Computed values

When the reaction O(surface) + Br2(g) → 2 Br(surface) + 1/2 O2(g) on initially bare amorphous InGaZnO4, after replacing 0.9 O per nm² by 2 Br each (1.16 nm² cell) is calculated with RPBE//r2SCAN+rVV10 (remark: not checked against measurements; one patch of a glass that a learned potential made), the avg. reaction energy, zero to current coverage is -1.17 eV.